Calculated properties

[PBE0-D3(BJ)] gas-phase reaction AlH2(OiPr) → AlH3 + Me2CO: magnitude of the imaginary frequency at the transition state = 268 cm-1, interatomic distance between carbon and hydrogen in the transition state, for the bond that breaks = 2.129 Å, interatomic distance between aluminum and oxygen in the transition state, for the bond that breaks = 1.934 Å, forming Al-H bond length in the transition state = 1.648 Å
[B2GP-PLYP-D3(BJ)//ωB97X-D3(BJ)] formation of the Si(NH2)2⁺/H⁻ ion pair in electron collisions with free SiH(NH2)2 molecules (remark: not checked against measurements): reaction threshold energy from thermochemistry at 0 K = 9.32 eV